compound	system	method	remark	result
a 5-layer stack of BN in Ab Ca Ab Ca Ab stacking	sites lettered from the bottom, anions in capitals	r2SCAN+rVV10	not checked against measurements	Ev(K) vs. top-surface vacuum level -6.014 eV; layer-projected weight of the valence band maximum (VBM) on layer 1 from the bottom 0.00 %; layer-projected weight of the valence band maximum (VBM) on layer 2 from the bottom 50 %; layer-projected weight of the valence band maximum (VBM) on layer 3 from the bottom 0.00 %; layer-projected weight of the valence band maximum (VBM) on layer 4 from the bottom 50 %; layer-projected weight of the valence band maximum (VBM) on layer 5 from the bottom 0.00 %
rhombohedrally stacked 8-layer WSe2 with the layer sequence AbA BcB CaC AbA BcB CaC AbA BcB	stacking listed bottom to top, anions in uppercase	optB86b-vdW	not checked against measurements	valence band edge referenced to the upper vacuum level -5.129 eV; E_CBM w.r.t. the vacuum above the top surface -4.233 eV
AbA BcB-stacked MoS2 bilayer at 0° twist	biaxial strain of -4%, stacking sequence read from the bottom up, capital letters denote anions	rev-vdW-DF2	not checked against measurements	valence band edge referenced to the upper vacuum level -5.990 eV; E_CBM w.r.t. the vacuum above the top surface -4.551 eV